First-principles data

CCSD(T)//ωB97X-D3(BJ) run on gas-phase dissociative electron attachment e⁻ + AlEt2Cl → AlEt2 + Cl⁻ (remark: not checked against measurements) finished: thermochemical threshold at 0 K = 1.75 eV
PBE0-D3(BJ)//ωB97X-D3(BJ) run on the gas-phase ion-pair formation e⁻ + Ga(GeH3)Cl2 → GaCl2⁻ + GeH3⁺ + e⁻ (remark: not checked against measurements) finished: thermochemical threshold at 0 K = 7.82 eV
CCSD(T)//ωB97X-D3(BJ) run on dissociative electron ionisation of an isolated CH2OH molecule into CH2⁺, neutral OH and 2 outgoing electrons, parent molecule: hydroxymethyl radical (remark: not checked against measurements) finished: thermochemical threshold at 0 K = 14.83 eV
B2GP-PLYP-D3(BJ)//ωB97X-D3(BJ) run on O-atom loss on electron ionization of gaseous TaO(OH)3 (products: Ta(OH)3⁺ + O + 2 e⁻) (remark: not checked against measurements) finished: thermochemical threshold at 0 K = 14.42 eV